* BaAg2HfSe4 (space group No. 23): r2SCAN+rVV10 CBM effective mass 0.69 m_e
* Ni3Cu2 (space group R-3m): r²SCAN ε″ (interband, 0.5 eV) 114, ε″ (interband, 0.75 eV) 62, ε″ (interband, 1 eV) 44, ε″ (interband, 1.25 eV) 34, ε″ (interband, 1.5 eV) 25, ε″ (interband, 2 eV) 18